## tetragonal Sr2AuGa4Ge3 [P-4m2, No. 115], Cd incorporated on the Au sublattice, site fraction 1/4
r2SCAN results
substitution energy: 0.82 eV

## β′-Mg9Si5, Cd incorporated on the Mg sublattice (4-fold site), site fraction 1/18
PBEsol results
substitution energy: 0.37 eV

## Ta7Mo [P2/m], Ti substituting for Ta (site 2 of 4), 1 in 28
PET-OMat-S (machine-learned potential) results
substitution energy: 0.12 eV

## tetragonal Ta3Ru4Al [P4/mmm, No. 123], (110) surface, thickness t = 8.6 Å
HSE06 results
remark: doubtful: it includes the strain energy of another functional's geometry
surface energy: 2.52 J/m²

## Hf2ZrN4 [Cmcm], neutral N vacancy (next to 3 Hf and 2 Zr), 42-atom cell, from the pure elements
r2SCAN+D3(BJ) results
formation energy: 3.29 eV

## Co5Ni2, (001) film, about 11 Å thick ({210} on the underlying cubic axes), with Fe for the outermost Co
PBEsol results
magnetic moment: 1.54 μB per atom

## rhombohedral Sc2HfFe9 [R-3m, No. 166]
PBEsol results
density of states within about 0.4 eV of the Fermi level: 0.999 states/eV per atom
spin polarisation near the Fermi level: -4.52 %
largest spin moment on one atom: 1.693 μB

## orthorhombic Ni5Si [Cmmm, No. 65], (010) surface, thickness t = 15.3 Å
HSE06 results
density of states within about 0.2 eV of the Fermi level: 0.302 states/eV per atom
spin polarisation near the Fermi level: -15.72 %
largest spin moment on one atom: 0.783 μB